First-principles data

Compound & Space group & System & Functional & Remark & Result \\
\hline
h-boron nitride & - & In-on-B substitution & r2SCAN+rVV10 & - & distance from the In atom to its nearest neighbour, N (charge -2) 2.11 Å; displacement of the In atom from the lattice site (charge -2) 1.06 Å \\
β-silicon nitride & - & In-on-Si substitution & HSE06 & this charge state isn't settled & distance from the In atom to its nearest neighbour, N (charge +1) 1.98 Å; displacement of the In atom from the lattice site (charge +1) 0.11 Å \\
Al7BN8 & Cm & In-on-Al substitution, chemically ordered alloy, 4b site, 4 N neighbors, mean bond length 1.90 Å & HSE06 & - & distance from the In atom to its nearest neighbour, N (charge -1) 2.09 Å; displacement of the In atom from the lattice site (charge -1) 0.14 Å; distance from the In atom to its nearest neighbour, N (charge -2) 2.13 Å; displacement of the In atom from the lattice site (charge -2) 0.23 Å \\
silicon carbodiimide nitride & Aea2 & In-on-Si substitution & DD-RSH-CAM & - & distance from the In atom to its nearest neighbour, N (charge -3) 2.29 Å; displacement of the In atom from the lattice site (charge -3) 0.93 Å \\